When an H atom (of a hydroxyl; nearest O at 0.991 and 1.71 Å; its O has Zn at 1.94 Å (which has 4 O), Ga at 2.13 Å (5 O), In at 2.39 Å (6 O)) at interstitial H (charge -1; as a hydroxyl; nearest metals Zn at 2.1 Å, Ga at 2.3 Å, Ga at 2.5 Å, In at 2.9 Å and In at 3.2 Å) in a-InGaZnO₄ obtained at a quenching rate of 270 K ps⁻¹ is calculated with LAK on r2SCAN geometries (remark: such values missed their lab check, which had only other elements; a learned potential made the glass; metals trap two of the electrons, and in HSE06 such forms are almost never as stable as charge +1; includes a lasting rearrangement of the glass), the ²H quadrupole coupling C_Q (eQV_zz/h) is 0.210 MHz and the asymmetry parameter of the nuclear quadrupole interaction is 0.12.